[r2SCAN+rVV10] SnPt4Zr4GeSi2 (Pm, No. 6): mean atomic volume = 19.6 Å³/atom
[TASK] GaInS3 (P61, No. 169), Ru_In, 1 in every 6 substituted (remark: doubtful: the moment doesn't fit the electron count, so bands are partly filled on this k-mesh): total spin magnetic moment of the cell = 0.876 Bohr magnetons, max. atomic spin moment m_s = 0.588 Bohr magnetons
[r2SCAN+rVV10] NiCu2Zn3 (P-3m1): density of states within about 0.4 eV of the Fermi energy = 0.349 states/eV per atom
[hybrid DFT (HSE06)] RhRuTe4 (P21/c, No. 14), neutral Rh_Ru, 24-atom cell, μ_i = μ_i(pure element) (remark: doubtful: it includes the strain energy of another functional's geometry): ΔE_f = -0.03 eV
[hybrid DFT (HSE06)] MgTe (F-43m), Sn substituting for Mg, 1 in 27: unit cell dimension a = 6.490 Å, ⟨d_NN⟩ (dopant site, 4-fold coordination) = 3.053 Å, relative change in volume per atom = 1.244 %
[DFT-PBEsol] AlAg6Mg5 (C2/m, No. 12), neutral Al_Ag (next to 6 Ag, 1 Al and 7 Mg), calculated in a cell of 24 atoms: density of states within about 0.4 eV of the Fermi energy = 0.275 states/eV per atom
[DFT (r2SCAN)] Mg5Al9 (R-3m), Pb substituting for Al (site 1 of 3), 1 in 36: substitution energy E_sub = 0.73 eV
[DFT (LDA)] Sn3Ge11 (R3m, No. 160), Al_Sn (site 2 of 3), 1 in every 9 substituted: density of states within about 0.4 eV of the Fermi energy = 0.111 states/eV per atom
[DFT (r2SCAN)] TlAsTe2 (R3m), (11-20) surface, 8.3 Å film: calculated E_g (direct) = 1.089 eV
[DFT (LDA)] ZnCd3Te4 (Pmc21, No. 26), neutral Va_Te (site 4 of 4), 32-atom cell, μ_i = μ_i(pure element) (remark: doubtful: it includes the strain energy of another functional's geometry): ΔE_f = 3.05 eV
[DFT (r2SCAN)] Mg2VI6 (P-31m), sheet, 2 layers: electron affinity (EA) = 3.07 eV
[DFT (r2SCAN)] Ti2WSiC4 (11-20) (P3m1, No. 156), 8.1 Å thick film: work function Φ = 3.98 eV
[SevenNet-l3i5 (machine-learned potential)] Rb2IBrF2 (Cmcm, No. 63): formation energy from the elements = -1.90 eV per atom
[DFT (r2SCAN)] Li6AsSb (P-6m2, No. 187): conduction-band effective mass = 0.29 m0
[HISS] Cd4MgSe5, (010) thin film, ≈9-Å-thick layer, film plane {110} in the underlying cubic frame: calculated E_g (direct) = 2.901 eV
[DFT (LDA)] LiKS (P63/mmc, No. 194) (remark: doubtful: it includes the strain energy of another functional's geometry): formation energy from the elements = -1.30 eV per atom